Calculations on Rb2IrTe2 (Immm, orthorhombic) with r2SCAN yield a density of 5.82 g/cm³, an energy above competing phases of 170 meV/atom, a cohesive energy of 3.30 eV/atom and a states at Fermi level of 0.30 per eV per atom.
Calculations on CrFeAs (P-62m, hexagonal) with PBE yield a density of 7.82 g/cm³, an energy above competing phases of 38 meV/atom, a cohesive energy of 4.12 eV/atom and a states at Fermi level of 0.80 per eV per atom.
Calculations on Rb2NaBiF6 (Fm-3m, cubic) with r2SCAN yield a density of 4.73 g/cm³ and a cohesive energy of 3.85 eV/atom.
With r2SCAN, we obtain for KCaP (P-6m2, hexagonal) (spin-restricted) a density of 1.78 g/cm³ and a cohesive energy of 2.80 eV/atom.
Calculations on Hf3As6O19F4 (P1, triclinic) with r2SCAN+rVV10 yield a density of 4.61 g/cm³, an energy above competing phases of 41 meV/atom and a cohesive energy of 5.20 eV/atom.
With PBE, we obtain for TaMn2B4 (Immm) a density of 8.99 g/cm³, an energy above competing phases of -26 meV/atom, a cohesive energy of 6.43 eV/atom and a states at Fermi level of 0.36 per eV per atom.
With r2SCAN, we obtain for CaLaNi10H (Cmmm, orthorhombic) a density of 7.63 g/cm³, an energy above competing phases of 50 meV/atom, a cohesive energy of 4.38 eV/atom and a states at Fermi level of 0.76 per eV per atom.
With r2SCAN, we obtain for YTa2B2 (Cmmm, orthorhombic) a density of 10.46 g/cm³, an energy above competing phases of 308 meV/atom, a cohesive energy of 6.88 eV/atom and a states at Fermi level of 0.59 per eV per atom.
Calculations on RbO3 (I4/mcm) with r2SCAN yield a density of 2.95 g/cm³, an energy above competing phases of 48 meV/atom and a cohesive energy of 2.98 eV/atom.
Calculations on delta-zirconium dihydride (Fm-3m, cubic) with PBE yield a density of 5.57 g/cm³, an energy above competing phases of 9 meV/atom, a cohesive energy of 4.14 eV/atom and a states at Fermi level of 0.55 per eV per atom. When ZrH2 (I4/mmm) is measured, the cohesive energy is 4.19 eV per atom. When ZrH2 (tetragonal, I4/mmm) is measured, the density is 5.616 g/cm³.
With PBE, we obtain for Co5Sc2O12 (P-1, triclinic) a density of 4.78 g/cm³, an energy above competing phases of 15 meV/atom, a cohesive energy of 5.36 eV/atom and a states at Fermi level of 0.45 per eV per atom.
Calculations on costibite (cobalt antimony sulfide) with r2SCAN yield a density of 6.92 g/cm³, an energy above competing phases of 10 meV/atom, a cohesive energy of 3.77 eV/atom and a states at Fermi level of 0.04 per eV per atom. In experiments on it, the density is 6.89 g/cm³ (costibite, calculated from X-ray cell).
Calculations on cubic rhodium silicide (P2_13, cubic) with r2SCAN yield a density of 8.48 g/cm³, an energy above competing phases of 39 meV/atom, a cohesive energy of 5.86 eV/atom and a states at Fermi level of 0.12 per eV per atom. When RhSi (P213) is measured, the density is 8.513 g/cm³ (cubic).
With r2SCAN+rVV10, we obtain for Ba3Cd2Sb2Te2 (P-3m1, trigonal) a density of 5.64 g/cm³, an energy above competing phases of 38 meV/atom and a cohesive energy of 3.50 eV/atom.
Calculations on MnFe3Se4 (I-42m) with r2SCAN+rVV10 yield a density of 4.93 g/cm³ and a cohesive energy of 4.04 eV/atom.
With r2SCAN+rVV10, we obtain for Ag3BiS2Cl2 (R-3m, rhombohedral) a density of 6.51 g/cm³, an energy above competing phases of 36 meV/atom and a cohesive energy of 3.11 eV/atom.
With PBEsol, we obtain for HfAuIn (F-43m, cubic) a density of 12.48 g/cm³.
Calculations on HfTe2 (P63mc) with r2SCAN+rVV10 yield a density of 7.66 g/cm³, an energy above competing phases of 7 meV/atom and a cohesive energy of 4.87 eV/atom.
With r2SCAN, we obtain for hcp technetium a density of 11.45 g/cm³, an energy above competing phases of 0 meV/atom, a cohesive energy of 6.26 eV/atom and a states at Fermi level of 0.90 per eV per atom. In the lab, it shows a density of 11.5 g/cm³ (hex) and a cohesive energy of 7.027 eV per atom (standard enthalpy of atomisation).
With r2SCAN+rVV10, we obtain for TlTaN2Br6 (I-4m2, tetragonal) a density of 5.25 g/cm³ and a cohesive energy of 3.75 eV/atom.
Calculations on thallium bismuth selenide (TlBiSe2) (R3m, rhombohedral) with r2SCAN+rVV10 yield a density of 7.98 g/cm³ and a cohesive energy of 3.07 eV/atom.
Calculations on RhIr3B4 (P63/mmc) with r2SCAN yield a density of 14.50 g/cm³, an energy above competing phases of 21 meV/atom, a cohesive energy of 6.73 eV/atom and a states at Fermi level of 0.14 per eV per atom.
Calculations on Ca3Rh4Si4 (I-43m, cubic) with r2SCAN yield a density of 5.27 g/cm³, an energy above competing phases of 6 meV/atom, a cohesive energy of 5.20 eV/atom and a states at Fermi level of 0.36 per eV per atom.
Calculations on (Br2)(Cl2)(ICl3) (P1, triclinic) with rev-vdW-DF2 yield a density of 3.14 g/cm³.
Calculations on Cs2LiCeBr6 elpasolite with r2SCAN+U yield a density of 4.13 g/cm³ and an energy above competing phases of 1 meV/atom.
With r2SCAN, we obtain for Ni9Si4B2 (I-42m, tetragonal) a density of 7.25 g/cm³, a cohesive energy of 5.32 eV/atom and a states at Fermi level of 0.33 per eV per atom.
With r2SCAN, we obtain for Fe4CoNi2Ir (P4/mmm, tetragonal) a density of 10.25 g/cm³, an energy above competing phases of 80 meV/atom, a cohesive energy of 5.07 eV/atom and a states at Fermi level of 0.69 per eV per atom.
With r2SCAN, we obtain for cesium tetrabromocadmate (Cs2CdBr4) (I4/mmm, tetragonal) a density of 4.20 g/cm³, an energy above competing phases of -1 meV/atom and a cohesive energy of 2.76 eV/atom.
Calculations on Ca2MnTeO6 (P2_1/c, monoclinic) with r2SCAN+U yield a density of 4.89 g/cm³ and an energy above competing phases of -11 meV/atom.
With r2SCAN+U, we obtain for Li2AlCrO4 (P2/c) a density of 3.89 g/cm³ and an energy above competing phases of 3 meV/atom.
With r2SCAN, we obtain for Li2CrF6 (P4_2/mnm, tetragonal) a density of 3.26 g/cm³, an energy above competing phases of -50 meV/atom and a cohesive energy of 4.32 eV/atom.
With r2SCAN, we obtain for GdPd2Si2 (I4/mmm, tetragonal) a density of 8.24 g/cm³, an energy above competing phases of -89 meV/atom, a cohesive energy of 5.27 eV/atom and a states at Fermi level of 0.43 per eV per atom.